Computed values

scandium hafnium nitride (Sc₃HfN₄) (#139) by r2SCAN meta-GGA => formation energy -2.2 eV atom⁻¹
Ca₂PO₃N (#19), without spin polarization by r2SCAN meta-GGA => formation energy -2.7 eV atom⁻¹
copper zinc nickel oxide (Cu₂ZnNiO₄) (#91) by HSEsol => formation energy -1.1 eV atom⁻¹
copper hafnium oxide (Cu₂HfO₃) (#193) by r2SCAN+U => formation energy -2.1 eV atom⁻¹
intermetallic Ra₆IrAg (#146) by r2SCAN meta-GGA => formation energy -0.1 eV atom⁻¹
CsCuTeSe₃ (#198) by r2SCAN meta-GGA => formation energy -0.5 eV atom⁻¹
TiSeS (#216) by r2SCAN+rVV10 => formation energy -1.4 eV atom⁻¹
protactinium beryllium boride (Pa₂BeB₁₀) (#65) by r2SCAN meta-GGA => formation energy -0.5 eV atom⁻¹